Calculated properties

Compound	Case	Functional	Length of the shortest boron–hydrogen bond [Å]	Largest bond length d(B–H) [Å]	B–Si bond length to the surface [Å]	B–Co bond length to the surface [Å]	Height along the surface normal, measured from the adsorbate-free slab's topmost heavy atom [Å]
uncovered (111) face of CoSi₂ with a terminal silicon–cobalt–silicon trilayer	B atom (bonded to 3 H, and to Si and Co of the surface) of intact adsorbed BH3, coverage = 0.91/nm2	r2SCAN+rVV10	1.20	1.39	2.04	2.29	1.6